Calculated properties

Ni4InSn7 [P-43m]
functional: HSE06 hybrid DFT
Debye temperature from elastic constants: 285.2 K

Al5As4Sb [I-4], under uniaxial strain of +0.8% in the [001] direction
functional: DFT (PBEsol)
calculated E_g^dir: 1.600 eV

RhSn2 [Fm-3m]
functional: SCAN
mean density of states in a window of roughly ±0.2 eV centred on E_F: 0.363 states/eV per atom
average Fermi velocity: 8.860 10⁵ m/s

BrCl3I8 [P1]
functional: r2SCAN+D3(BJ)
formation energy per atom: -0.39 eV/atom

CsS2Sc [P6_3/mmc]
functional: DFT (PBEsol)
lowest Γ-point phonon frequency excluding acoustic modes (imaginary reported as negative): 50.47 1/cm

ZnC4H4SeS3 [P1]
functional: DFT (PBEsol)
cell length a: 5.740 Å
cell length b: 5.913 Å
ρ: 2.225 g cm⁻³
mean nearest-neighbor separation: 1.449 Å
shortest Zn nearest-neighbour distance: 2.310 Å
maximum first-shell bond length around zinc: 2.427 Å

BaF4Sr [P4/mmm], superlattice with 1/1 periodicity
functional: PET-MAD-S 1.6 (machine-learned potential)
incompressibility: 66 GPa

NaCl-type MgTe
functional: r2SCAN meta-GGA
calculated E_g^dir: 2.830 eV
measured: MgTe (zincblende, F-43m): band gap = 3.4 eV (direct, low temperature)

BaSe4W [I4_1/amd], -1% (001) biaxial strain
functional: r2SCAN meta-GGA
lattice strain perpendicular to the (001) planes: 0.440 %

MnTe [Cmc2_1], +2.4% (100) biaxial strain
functional: AM05+U
magnetization M: 0.00 Bohr magnetons per atom

OSc6Sn2 [Fm-3m]
functional: SevenNet-0 (machine-learned potential)
polycrystalline shear modulus in the Voigt-Reuss-Hill approximation: 12.62 GPa
polycrystalline Young's modulus (Hill): 35.93 GPa
elastic stiffness constant C11: 83.76 GPa
elastic stiffness constant C12: 75.91 GPa
elastic stiffness constant C44: 26.11 GPa
Poisson's ratio ν_H in the Hill approximation: 0.424

Mg8SSeTe6 [Pm]
functional: HSE06 hybrid DFT
lowest Γ-point phonon frequency excluding acoustic modes (imaginary reported as negative): 43.35 1/cm